Computed values

HSEsol predicts that a 2D sheet of HfZrTiSnS<sub>8</sub> (remark: doubtful: it includes the strain energy of another functional's geometry) has a ΔE<sub>mix</sub> vs. isostructural 2D Hf<sub>2</sub>TiSnS<sub>8</sub> and 2D Zr<sub>2</sub>TiSnS<sub>8</sub> of -0.971 meV/atom.